Simulation summary

According to DFT-PBEsol, Cu₂Pd₃(110) in P4/mmm, tetragonal (film thickness 7.7 Å) has a surface energy of 1.87 J/m2.
At the DFT-HSE06 level, SnCuPdCo(112̄0) in P3m1, trigonal (film thickness 3.9 Å) (remark: doubtful: it includes the strain energy of another functional's geometry) shows a surface energy of 0.25 J/m2.
According to DFT (LDA), Zn₃CdS₄(010) in Pmn2₁, orthorhombic (film thickness 13.4 Å) has a surface energy of 0.73 J/m2.
According to r2SCAN+SOC, Ga₈Pd₆Mg(0001) in R3̄, rhombohedral (film thickness 10.3 Å) (remark: doubtful: it includes the strain energy of another functional's geometry) has a surface energy of 1.22 J/m2.
At the PET-MAD-S 1.6 (machine-learned potential) level, the (100) surface of BaPd2Au4 in I4/mmm (10.5 Å film) shows a surface energy of 0.83 J/m2.
According to PET-OMAD-S (machine-learned potential), the (11-20) surface of Pt2AuCu in R-3m (12.4 Å film) has a surface energy of 1.88 J/m2.
At the rev-vdW-DF2 level, CuPd₂Ta(100) in I4/mmm, tetragonal (film thickness 5.8 Å) shows a surface energy of 2.45 J/m2.
According to DFT-HSE06, In₂Mg₂Sr₂Ba(112̄0) in R3̄m, rhombohedral (film thickness 13.0 Å) (remark: doubtful: it includes the strain energy of another functional's geometry) has a surface energy of 0.66 J/m2.
According to DFT-r2SCAN, GaV₂C(112̄0) in R3m, rhombohedral (film thickness 4.3 Å) (remark: doubtful: it includes the strain energy of another functional's geometry) has a surface energy of 2.55 J/m2.
At the SevenNet-0 (machine-learned potential) level, FeTlBr₄(001) in Pnna, orthorhombic (film thickness 5.1 Å) (remark: not the ground state) shows a surface energy of 0.03 J/m2.
At the DFT-HSE06 level, GaTi(001) in I4₁/amd, tetragonal (film thickness 9.6 Å) (remark: doubtful: it includes the strain energy of another functional's geometry) shows a surface energy of 1.49 J/m2.
At the DFT-r2SCAN level, the (001) surface of PtCu2 in I41/amd (22.3 Å film) shows a surface energy of 1.88 J/m2.
At the DFT-r2SCAN level, Zn₆Ni₅Ir(010) in Cmmm, orthorhombic (film thickness 18.3 Å) shows a surface energy of 1.79 J/m2.
At the HISS level, TiSe(112̄0) in P6̄m2, hexagonal (film thickness 10.1 Å) (remark: doubtful: it includes the strain energy of another functional's geometry) shows a surface energy of 1.13 J/m2.
At the PET-OMat-S (machine-learned potential) level, AuNiBaP(100) in P4/nmm, tetragonal (film thickness 7.7 Å) shows a surface energy of 0.62 J/m2.
At the HISS level, the (11-20) surface of Co2NiAl3 in P3m1 (5.4 Å film) (remark: doubtful: it includes the strain energy of another functional's geometry) shows a surface energy of 1.48 J/m2.
According to MS0, PtRh₅(110) in P4/mmm, tetragonal (film thickness 5.7 Å) (remark: doubtful: it includes the strain energy of another functional's geometry) has a surface energy of 2.68 J/m2.
At the DFT-HSE06 level, the (010) surface of InGa4AlSb6 in Cm (13.1 Å film) shows a surface energy of 0.43 J/m2.
At the DFT-PBEsol level, Nb₄Ta₃(110) in I4/mmm, tetragonal (film thickness 9.3 Å) shows a surface energy of 2.42 J/m2.
According to MACE-MPA-0 (machine-learned potential), PtSrO₃(110) in Cmcm, orthorhombic (film thickness 6.1 Å) has a surface energy of 1.13 J/m2.
According to DFT-r2SCAN, AuPd₂Te₆(112̄0) in P3̄1m, trigonal (film thickness 14.2 Å) has a surface energy of 0.26 J/m2.
According to SCAN+rVV10, CdSiN₂(010) in Pna2₁, orthorhombic (film thickness 6.7 Å) (remark: doubtful: it includes the strain energy of another functional's geometry) has a surface energy of 2.08 J/m2.
At the AM05 level, Al₂AgMgSr(010) in Imm2, orthorhombic (film thickness 9.0 Å) (remark: doubtful: it includes the strain energy of another functional's geometry) shows a surface energy of 0.97 J/m2.
According to PET-OMat-S (machine-learned potential), FeMn₃Hf₂(101̄0) in P6₃/mmc, hexagonal (film thickness 4.2 Å) has a surface energy of 2.32 J/m2.